Computed values

We ran DFT (r2SCAN) on orthorhombic Fe4O5 in Cmcm, No. 63 and found that its E_form is -1.5 eV atom⁻¹.
When cubic ScNi4Zn in F-43m, No. 216 is calculated with DFT (r2SCAN), the E_form is -0.4 eV atom⁻¹.
We ran DFT (r2SCAN) on CaFe2B6 in Immm (no spin) and found that its E_form is -0.3 eV atom⁻¹.
When orthorhombic LiMnVO4 in Cmcm, No. 63 is calculated with r²SCAN+U, the E_form is -2.4 eV atom⁻¹.
We ran r²SCANh on cubic Al8As7N in F-43m, No. 216 and found that its E_form is -0.6 eV atom⁻¹.
When monoclinic La2Co2Ge2C in C2/m, No. 12 is calculated with DFT (r2SCAN), the E_form is -0.6 eV atom⁻¹.
We ran DFT (r2SCAN) on hexagonal LaMg4Cu in P-62m, No. 189 and found that its E_form is -0.1 eV atom⁻¹.
We ran r²SCANh on orthorhombic CaLa11In8Ga12O48 in F222, No. 22 and found that its E_form is -2.7 eV atom⁻¹.